gaseous MoCl5(AsH3), name: (arsine)pentachloromolybdenum by B2GP-PLYP-D3(BJ)//ωB97X-D3(BJ) (remark: not checked against measurements) => ionization energy without geometry relaxation 8.36 eV, IE_ad (cation made up of loosely associated fragments) 8.41 eV, EA_vert 3.33 eV, adiabatic electron affinity E_ea 3.75 eV, first VDE of the corresponding monoanion 3.89 eV
gaseous IrCl4, name: iridium tetrachloride by r2SCAN-D4//ωB97X-D3(BJ) (remark: not checked against measurements) => ionization energy without geometry relaxation 10.33 eV, adiabatic IP 9.23 eV, EA_vert 3.98 eV, adiabatic electron affinity E_ea 4.14 eV, first VDE of the corresponding monoanion 4.21 eV
gaseous Mo(CO)5, name: pentacarbonylmolybdenum by B2GP-PLYP-D3(BJ)//ωB97X-D3(BJ) => ionization energy without geometry relaxation 8.59 eV
gaseous HfCl2(OEt), name: dichloro(ethoxo)hafnium by ωB97M-V//ωB97X-D3(BJ) (remark: not checked against measurements) => ionization energy without geometry relaxation 7.31 eV, adiabatic IP 7.03 eV, EA_vert 0.89 eV, adiabatic electron affinity E_ea 0.94 eV, first VDE of the corresponding monoanion 1.03 eV
gaseous SeH(CF3), name: hydrido(trifluoromethyl)selenium by ωB97M-V//ωB97X-D3(BJ) => ionization energy without geometry relaxation 10.19 eV
gaseous ZrCl3(OtBu), name: (tert-butoxo)trichlorozirconium by B2GP-PLYP-D3(BJ)//ωB97X-D3(BJ) (remark: not checked against measurements) => ionization energy without geometry relaxation 10.99 eV, adiabatic IP 9.96 eV, EA_vert 0.04 eV, adiabatic electron affinity E_ea 0.85 eV, first VDE of the corresponding monoanion 1.75 eV
gaseous AsClBr, name: bromochloroarsenic by ωB97M-V//ωB97X-D3(BJ) (remark: not checked against measurements) => ionization energy without geometry relaxation 8.64 eV, adiabatic IP 8.51 eV, EA_vert 1.62 eV
gaseous Mg(tBu)Cl, name: (tert-butyl)chloromagnesium by PBE0-D3(BJ)//ωB97X-D3(BJ) (remark: not checked against measurements) => ionization energy without geometry relaxation 8.26 eV, adiabatic IP 7.49 eV, EA_vert 0.17 eV, adiabatic electron affinity E_ea 0.79 eV, first VDE of the corresponding monoanion 1.33 eV
gaseous GaMeEt, name: ethyl(methyl)gallium by ωB97M-V//ωB97X-D3(BJ) (remark: not checked against measurements) => ionization energy without geometry relaxation 6.88 eV, adiabatic IP 5.82 eV, EA_vert 0.60 eV, adiabatic electron affinity E_ea 1.02 eV, first VDE of the corresponding monoanion 1.28 eV
gaseous Ir(MeCp)(chd), name: (1,3-cyclohexadiene)(methylcyclopentadienyl)iridium by PBE0-D3(BJ)//ωB97X-D3(BJ) (remark: not checked against measurements) => ionization energy without geometry relaxation 7.06 eV, adiabatic IP 6.58 eV
gaseous Zn(MeCp), name: (methylcyclopentadienyl)zinc by ωB97M-V//ωB97X-D3(BJ) (remark: not checked against measurements) => ionization energy without geometry relaxation 7.69 eV, adiabatic IP 7.34 eV, EA_vert 1.20 eV, adiabatic electron affinity including structural rearrangement of the anion 1.80 eV, E(neutral) − E(anion) at the rearranged anion geometry 2.75 eV
gaseous YCp3, name: tris(cyclopentadienyl)yttrium by ωB97M-V//ωB97X-D3(BJ) (remark: not checked against measurements) => ionization energy without geometry relaxation 7.30 eV, adiabatic IP 7.17 eV, EA_vert 0.05 eV
gaseous Re(OH)3, name: trihydroxorhenium by B2GP-PLYP-D3(BJ)//ωB97X-D3(BJ) (remark: not checked against measurements) => ionization energy without geometry relaxation 7.74 eV, EA_vert 0.39 eV, adiabatic electron affinity E_ea 0.55 eV, first VDE of the corresponding monoanion 1.65 eV
gaseous RhCl2, name: rhodium dichloride by ωB97M-V//ωB97X-D3(BJ) (remark: not checked against measurements) => ionization energy without geometry relaxation 10.41 eV, EA_vert 3.23 eV, adiabatic electron affinity E_ea 3.38 eV, first VDE of the corresponding monoanion 3.51 eV
gaseous ZnCl2(NH3), name: amminedichlorozinc by PBE0-D3(BJ)//ωB97X-D3(BJ) (remark: not checked against measurements) => ionization energy without geometry relaxation 10.24 eV, adiabatic IP 9.73 eV, EA_vert 0.26 eV, adiabatic electron affinity E_ea 0.48 eV, first VDE of the corresponding monoanion 1.76 eV
gaseous Sn(OH)2, name: dihydroxotin by PBE0-D3(BJ)//ωB97X-D3(BJ) (remark: not checked against measurements) => ionization energy without geometry relaxation 9.73 eV, adiabatic IP 9.33 eV, EA_vert 0.35 eV, adiabatic electron affinity E_ea 0.57 eV, first VDE of the corresponding monoanion 0.87 eV
gaseous Rh(SiH3)(CO)3, name: tricarbonyl(silyl)rhodium by PBE0-D3(BJ)//ωB97X-D3(BJ) (remark: not checked against measurements) => ionization energy without geometry relaxation 8.59 eV, adiabatic IP 8.21 eV, EA_vert 1.31 eV, adiabatic electron affinity E_ea 1.68 eV, first VDE of the corresponding monoanion 2.48 eV
gaseous BMe3(NCMe), name: (acetonitrile)trimethylboron by CCSD(T)//ωB97X-D3(BJ) (remark: not checked against measurements) => ionization energy without geometry relaxation 9.45 eV, adiabatic IP 8.25 eV, adiabatic electron affinity E_ea 0.24 eV, first VDE of the corresponding monoanion 1.50 eV
gaseous TaOCl2, name: dichlorooxotantalum by CCSD(T)//ωB97X-D3(BJ) (remark: not checked against measurements) => ionization energy without geometry relaxation 9.10 eV, adiabatic IP 8.68 eV, EA_vert 1.92 eV, adiabatic electron affinity E_ea 2.01 eV, first VDE of the corresponding monoanion 2.06 eV
gaseous Mn2(CO)10, name: dimanganese decacarbonyl by ωB97M-V//ωB97X-D3(BJ) (remark: not checked against measurements; the double hybrid and the other functionals disagree) => ionization energy without geometry relaxation 7.95 eV, EA_vert 0.53 eV, adiabatic electron affinity E_ea 1.46 eV, first VDE of the corresponding monoanion 2.14 eV
gaseous Ru(OAc)3, name: tris(acetato)ruthenium by ωB97M-V//ωB97X-D3(BJ) (remark: not checked against measurements; far from the other functionals) => ionization energy without geometry relaxation 8.57 eV
gaseous WF2(NH2), name: amidodifluorotungsten by PBE0-D3(BJ)//ωB97X-D3(BJ) (remark: not checked against measurements; a ground state's spin is unsure) => ionization energy without geometry relaxation 7.73 eV, adiabatic IP 7.64 eV, EA_vert 0.54 eV, adiabatic electron affinity E_ea 0.76 eV
gaseous NbCl5(CO), name: carbonylpentachloroniobium by r2SCAN-D4//ωB97X-D3(BJ) (remark: not checked against measurements) => ionization energy without geometry relaxation 10.17 eV, adiabatic IP 9.83 eV, EA_vert 2.53 eV, adiabatic electron affinity E_ea 3.17 eV, first VDE of the corresponding monoanion 3.37 eV
gaseous Ga(EtCp)Me2, name: (ethylcyclopentadienyl)dimethylgallium by r2SCAN-D4//ωB97X-D3(BJ) (remark: not checked against measurements) => ionization energy without geometry relaxation 7.81 eV, IE_ad (rearranged cation structure) 7.21 eV, adiabatic electron affinity E_ea 0.27 eV, first VDE of the corresponding monoanion 1.27 eV
gaseous NbOF2, name: difluorooxoniobium by B2GP-PLYP-D3(BJ)//ωB97X-D3(BJ) (remark: not checked against measurements) => ionization energy without geometry relaxation 9.04 eV, adiabatic IP 8.74 eV, EA_vert 1.40 eV, adiabatic electron affinity E_ea 1.54 eV, first VDE of the corresponding monoanion 1.58 eV
gaseous SnMeCl2, name: dichloro(methyl)tin by PBE0-D3(BJ)//ωB97X-D3(BJ) (remark: not checked against measurements) => ionization energy without geometry relaxation 8.71 eV, adiabatic IP 7.79 eV, EA_vert 2.33 eV, adiabatic electron affinity E_ea 3.01 eV, first VDE of the corresponding monoanion 3.42 eV
gaseous SF5Cl, name: chloropentafluorosulfur by r2SCAN-D4//ωB97X-D3(BJ) (remark: not checked against measurements) => ionization energy without geometry relaxation 12.37 eV, EA_vert 0.85 eV, first VDE of the corresponding monoanion 4.22 eV
gaseous InEt, name: ethylindium by CCSD(T)//ωB97X-D3(BJ) (remark: not checked against measurements) => ionization energy without geometry relaxation 7.28 eV, adiabatic IP 7.00 eV, EA_vert 0.15 eV
gaseous WI5, name: tungsten pentaiodide by CCSD(T)//ωB97X-D3(BJ) (remark: not checked against measurements) => ionization energy without geometry relaxation 7.66 eV, adiabatic electron affinity E_ea 3.68 eV
gaseous BHMe, name: hydrido(methyl)boron by CCSD(T)//ωB97X-D3(BJ) (remark: not checked against measurements) => ionization energy without geometry relaxation 7.99 eV, adiabatic electron affinity E_ea 0.08 eV, first VDE of the corresponding monoanion 0.33 eV
gaseous RuBr2(CO), name: dibromo(carbonyl)ruthenium by r2SCAN-D4//ωB97X-D3(BJ) (remark: not checked against measurements) => ionization energy without geometry relaxation 8.85 eV, EA_vert 2.95 eV, adiabatic electron affinity E_ea 3.14 eV, first VDE of the corresponding monoanion 3.17 eV
gaseous Ti(NEt2), name: (diethylamido)titanium by B2GP-PLYP-D3(BJ)//ωB97X-D3(BJ) (remark: not checked against measurements; a ground state's spin is unsure; an electronic state is unsure; not a one-electron transition, so may not be a spectrum's first strong band) => ionization energy without geometry relaxation 5.67 eV